Calculated properties

When the (1 0 0) facet of Br<sub>4</sub>Cs<sub>2</sub>I<sub>2</sub>Sn (space group I4/mmm) (11.9 Å slab) is calculated with HSE06, the ionization potential is 7.0 eV.
We ran HSE06 on a thin film exposing the (11-20) face of AcNaTe<sub>2</sub> (~9 Å slab cut parallel to {110} of the cubic parent structure, with Sb occupying the outermost Ac sites) and found that its ionization potential is 5.4 eV.
When the (0 1 0) facet of HOSY (space group P2<sub>1</sub>/m) (9.7 Å slab) is calculated with GGA-PBEsol, the ionization potential is 5.0 eV.
When the (10-10) facet of BaIrO<sub>3</sub> (space group P6<sub>3</sub>mc) (9.9 Å slab) is calculated with HISS, the ionization potential is 4.3 eV.
We ran GGA-PBEsol on a sheet of GeS (remark: doubtful) and found that its ionization potential is 6.5 eV.
We ran r²SCAN on the (0001) facet of hexagonal Gd<sub>2</sub>O<sub>3</sub> (17.5 Å slab) and found that its ionization potential is 6.1 eV.
When the (1 0 0) facet of CrF<sub>6</sub>InSc (space group C2) (5.8 Å slab) is calculated with HSE06, the ionization potential is 5.8 eV.
We ran HISS on the (010) surface of Sn5S6 (space group C2/m) (11.2 Å film) and found that its ionization potential is 5.5 eV.
When the (0 1 0) facet of Bi<sub>2</sub>O<sub>2</sub>Sr<sub>2</sub>Te<sub>3</sub> (space group C2/m) (8.5 Å slab) is calculated with HSE06, the ionization potential is 4.6 eV.
We ran GGA-PBEsol on the (1 1 0) facet of CaNaP (space group F-43m) (4.7 Å slab) and found that its ionization potential is 3.6 eV.
We ran r²SCAN on the (0 1 0) facet of Al<sub>2</sub>GaSb<sub>3</sub> (space group Cc) (13.0 Å slab) and found that its ionization potential is 5.0 eV.
We ran MS-B86bl on the (010) surface of AgSbSe (space group Pnma) (4.3 Å film) and found that its ionization potential is 4.9 eV.